Simulation summary

Crystal; Symmetry; System; Functional; Mean distance to the nearest neighbour [Å]; Distance between the film's outermost nuclei [Å]; Shortest distance between two atoms [Å]
ordered Sc0.5In0.5N; P4/mmm; (110) slab, d_slab = 9.2 Å; DFT (PBE); 2.232; 7.013; 2.151
monoclinic LiYO2; P21/c; (010) surface, 15.2 Å film; DFT (PBEsol); 1.968; 13.41; 1.828